Computed values

Compound  Symmetry  Case  Method  Remark  Result
monoclinic Sn3Si2C  Cm  -  LDA  -  calculated bandgap 0.0 eV
monoclinic NiPtFe4  P2/m  -  r2SCAN  -  magnetic moment per atom 2.1 μ_B/atom
TiNb3C2N2  R3m  O substituting for C (next to 3 Nb and 3 Ti), 1 in 8  r2SCAN  -  cell length a 3.120 Å; lattice constant c 30.61 Å; mean distance between the dopant and its 6 nearest neighbours 2.268 Å; volume change per atom -0.070 %
tetragonal SnHgTl2Te4  I-42m  (100) slab, 16.8 Å slab  HSE06  -  calculated bandgap 1.1 eV
InSbTe2  R-3m  (10-10) surface, 7.7 Å film  HISS  doubtful: it includes the strain energy of another functional's geometry  surface energy σ 0.2 J/m²
tetragonal Ga6IrBa  P4/mmm  potassium at the barium position (K_Ba), 1 in every 4 substituted  rMS-RPBEl  doubtful: it includes the strain energy of another functional's geometry  ΔE_sub 1.9 eV
rhombohedral Ag3NO3Se  R3c  germanium at the nitrogen position (Ge_N), 1 in every 4 substituted  r2SCAN  -  ΔE_sub -0.1 eV
IrNi  R-3m  Pt substituting for Ni, 1 in 16  mBEEF  -  DOS near EF (about ±0.4 eV) 1.204 states/eV per atom
rhombohedral ZnCaAsCl  R-3m  two-dimensional structure, thickness 1 layer  r2SCAN+D3(BJ)  -  enthalpy of formation -1.5 eV per atom
tetragonal GaZn7Ca2  P-4m2  neutral zinc vacancy (V_Zn) (site 1 of 5), calculated in a cell of 30 atoms  PBEsol  -  DOS near EF (about ±0.4 eV) 0.426 states/eV per atom
monoclinic WTiHfGe6  P2  neutral titanium-on-tungsten antisite (Ti_W), calculated in a cell of 36 atoms  r2SCAN  -  DOS near EF (about ±0.4 eV) 0.304 states/eV per atom
tetragonal Hg2Cd3S4Se  I-4m2  (100) slab, 4.2 Å slab  HSE06  -  calculated bandgap 2.3 eV